{"compound": "tellurium", "space_group": "Pm-3m", "method": "DFT (PBE)", "enthalpy of formation [eV per atom]": 0.04, "expt.": "Te (amorphous): formation enthalpy 2.7 kcal/mol (298 K, amorphous precipitate)"}
{"compound": "MnCoGe", "space_group": "Pnma", "method": "r2SCAN meta-GGA", "enthalpy of formation [eV per atom]": -0.22}
{"compound": "ZnMg4Pr", "space_group": "R3m", "method": "r2SCAN meta-GGA", "enthalpy of formation [eV per atom]": -0.07}
{"compound": "MgAgAs", "space_group": "F-43m", "method": "HSEsol", "enthalpy of formation [eV per atom]": -0.41}
{"compound": "Fe4BaO7", "space_group": "P1", "method": "r2SCAN+U", "enthalpy of formation [eV per atom]": -1.85}
{"compound": "NiVO(OH)4·H2O", "space_group": "P1", "method": "r2SCAN+U+rVV10", "enthalpy of formation [eV per atom]": -1.40}
{"compound": "PbO", "space_group": "P4/nmm", "method": "r2SCAN+U", "enthalpy of formation [eV per atom]": -1.32, "expt.": "formation enthalpy -219.4 kJ/mol (red tetragonal, 298 K)"}
{"compound": "InPt2Sr2H2", "space_group": "C2/c", "system": "spin-unpolarized", "method": "r2SCAN meta-GGA", "enthalpy of formation [eV per atom]": -0.67}